Within LAK on r²SCAN geometries, an O atom (bonded to 3 In at 2.10 to 2.16 Å) in amorphous InZnO_x (In/Zn = 1/1) (quenched structure 6, no defects) (remark: such values missed their lab check; a learned potential made the glass) is found to have a ¹⁷O quadrupole coupling constant (C_Q) of 2.11 MHz.

An O atom (bonded to 1 In, 2 Ga and 1 Zn; 3.80 Å from the defect) at interstitial H (charge +1; as a hydroxyl; nearest metals Ga at 2.4 Å, Ga at 2.5 Å, Ga at 2.5 Å, Zn at 2.6 Å and In at 3.1 Å) in amorphous In-Ga-Zn-O (In:Ga:Zn = 1:3:2) was studied in LAK on r²SCAN geometries (remark: such values missed their lab check; a learned potential made the glass), where its ¹⁷O quadrupole coupling constant (C_Q) equals -2.29 MHz.

Within HSE, the Mn_Ga defect in zinc-blende gallium monoarsenide (charge 0, spin 2, about C3v symmetry, nucleus: As with 3 Ga at 2.43 to 2.44 Å and 1 Mn at 2.52 Å, 2.52 Å from the atom with the most spin) (remark: rough, as it's sensitive to the k-mesh; the isotropic part lacks core polarization; in a test radical the isotropic part was over 25% off the all-electron value) is found to have a ⁷⁵As principal hyperfine coupling constant of smallest magnitude of 13.5 MHz, a ⁷⁵As A-tensor principal value (second largest in magnitude) of 13.5 MHz and a largest-magnitude principal value of the ⁷⁵As hyperfine tensor of -26.6 MHz.

N-site-doped AlN (P63mc, [S]/([S]+[N]) = 6.25%, N_S = 3.0×10²¹ cm⁻³) (periodic dopants in the neutral charge state, lattice vectors of the r2SCAN-relaxed undoped host, spin-orbit effects omitted) was studied in HSE06 on r²SCAN geometries (remark: not checked against measurements), where its ΔE_V on doping (host-core aligned) equals -0.058 eV, its Bloch spectral weight of the VB edge equals 96 %, its S character at the top of the valence band equals 7.2 %, its VBM exchange splitting ΔE_ex (minority − majority) equals 0.032 eV, its E_C(doped) − E_C(undoped) with the host cores aligned equals -0.043 eV and its retained spectral weight at the conduction band minimum (CBM) equals 54 %.

Within HSE, a regular Si-Si bond with added H and OH near the interface of SiO2 on Si0.5Ge0.5(001) strained to Si (in the Si0.5Ge0.5, 1.6 Å away from interface 1) (remark: one site in one model; a lower structure may be missing; its depth differs with its charge; not checked against measurements) is found to have a passivation reaction energy (exothermic negative), exchanging atoms with H2 and O2 gas molecules, Fermi level at mid-gap of Si0.5Ge0.5 of -2.66 eV and a passivation reaction energy (negative if exothermic) from H2O (Fermi level at mid-gap of Si0.5Ge0.5) of -0.04 eV.

Within HSE06 on r²SCAN geometries, an O atom (neighbours Ga at 1.87 Å (which has 4 O), Ga at 1.90 Å (3 O), Zn at 2.05 Å (4 O); 2.06 Å from the defect) at an O vacancy (charge 0; the missing O was bonded to 2 Ga and 1 Zn; nearest metals Ga at 1.4 Å, Zn at 1.9 Å, Ga at 2.0 Å, Ga at 3.3 Å and Ga at 3.4 Å) in amorphous Ga-Zn oxide (Ga:Zn = 1:1) (remark: such values missed their lab check; a learned potential made the glass) is found to have a ¹⁷O quadrupole coupling constant (C_Q) of 6.13 MHz and an asymmetry parameter of the nuclear quadrupole interaction of 0.34.

Within r²SCAN-D4/SMD//B3LYP-D4, the wet-etch cleavage of the Si–O linkage of the Si cluster SiH(SiH3)2–OH by water in aqueous medium (associative pathway in pure water, 3 extra explicit H2O) (remark: this method missed its lab check; the change with temperature is unreliable) is found to have a log10 k (Eyring, per bond, k in s⁻¹, 80 °C, pure water) of -0.6 and a log10 k (Eyring, per bond, k in s⁻¹, 160 °C, pure water) of 0.2.

Cl hopping between interstitial positions in Ti2AlN (titanium aluminum nitride) (P63/mmc, hexagonal) (rate-limiting saddle for three-dimensional diffusion, Cl bonded to 3 Ti and 3 Al, with host N atoms pushed off their ideal sites) was studied in r²SCAN (remark: rough, from a coarse k-mesh), where its relaxation volume equals 20.0 Å³.

Within r²SCAN + T-matrix and Boltzmann transport, the I_C defect in carbon (C) (Fd-3m, cubic) (net charge: +2, unpaired electrons: 1, free-carrier scattering omitted) (remark: this method missed its lab check on dopants that give free carriers; leaves out scattering by the defect's spin or reorientation) is found to have a k_L (300 K, defect conc. 1e17 cm⁻³) of 2300 W m-1 K-1, a lattice component of the thermal conductivity at room temperature with 1 × 10¹⁸ defects per cm³ of 2040 W m-1 K-1, a lattice heat conductivity for 1 × 10¹⁹ defects per cubic centimeter at room temperature of 1180 W m-1 K-1 and a κ_L at room temperature with 1 × 10²⁰ defects/cm³ of 321 W m-1 K-1.

Within DD-PBE0 on HSE06 geometries, vanadium (V, which isn't a vacancy) on Si's site next to a vacancy of Si in 4H-SiC (P63mc) (4H polytype, charge -2, spin 1/2, on the hexagonal site of Si and the quasi-cubic site of Si, about C1 symmetry, nucleus: V with 4 C at 1.77 to 2.08 Å, part of the defect, 4.38 Å from the atom with the most spin) (remark: transition-metal guests' couplings missed their lab check; the ground state is unsure; the orbital term is left out, and may be large) is found to have an isotropic part of the ⁵¹V A tensor of 1.11 MHz and a b(⁵¹V) (A_∥ = a + 2b) of 3.09 MHz.

Within r²SCAN, the Ga_i defect in 3C-gallium monophosphide (net spin moment: 0 μB for charge +3, 1 μB for charge +2) (remark: one charge would lose its carrier to a band) is found to have a mass-weighted atomic displacement between the relaxed +3 and +2 charge states of 0.97 amu^½ Å and a largest atomic displacement between the +3 and +2 charge states of 0.05 Å.

A Zn atom (with a share of the trapped electrons; neighbours O at 1.93, 2.02 and 2.17 Å; nearest metal Zn at 2.43 Å; 1.61 Å from the defect) at an O vacancy with one H 2.6 Å away (charge -1; as H on metal; the missing O was bonded to 4 Zn; the metals nearest to the vacant site are Zn at 1.5 Å, Zn at 1.6 Å, Zn at 1.8 Å, Zn at 2.1 Å and Zn at 3.5 Å) in amorphous GaZnO_x (Ga/Zn = 1/2) was studied in HSE06 on r²SCAN geometries (remark: such values missed their lab check; a learned potential made the glass; metals trap two of the electrons, and in HSE06 such forms are almost never as stable as charge +1), where its ⁶⁷Zn NQCC (C_Q) equals 28.9 MHz and its asymmetry parameter of the nuclear quadrupole interaction equals 0.56.